orthorhombic CaPtH4 (calcium platinum hydride) in Immm, #71 was studied in MS2, where its mean electron mass equals 0.25 electron masses. monoclinic Cd4Mg2SeSTe4 in Cm, #8 was studied in PBEsol, where its mean electron mass equals 0.10 electron masses. Within PBEsol+D3, trigonal CaMg5P4 (calcium magnesium phosphide) in P-3m1, #164 is found to have a mean electron mass of 0.40 electron masses. tetragonal ordered Cs0.5Rb0.5MgBi in P4mm, #99 was studied in HSE06, where its mean electron mass equals 0.10 electron masses. Rb4ZnSb2 in R-3m was studied in PBEsol, where its mean electron mass equals 0.23 electron masses. hexagonal MgGeN2 in P6_3/mmc, #194 was studied in OFR2, where its mean electron mass equals 0.19 electron masses. tetragonal NaK2AsBr2Cl4 in I4/mmm, #139 was studied in HSE06, where its mean electron mass equals 0.51 electron masses. tetragonal ordered BiOCl0.5I0.5 in P4mm, #99 was studied in WC, where its mean electron mass equals 0.37 electron masses. hexagonal CaSrNCl in P-6m2, #187 was studied in r2SCAN, where its mean electron mass equals 0.72 electron masses. Within PBEsol+D3(BJ), KLaBaF6 in P3 (remark: doubtful) is found to have a mean electron mass of 4.79 electron masses. Within r2SCAN, monoclinic ordered Cs0.5Rb0.5Ga0.5In0.5O2 in P2/m, #10 is found to have a mean electron mass of 0.31 electron masses. Within LDA, triclinic ordered In0.5Ga0.5AsO4 in P-1, #2 is found to have a mean electron mass of 0.22 electron masses.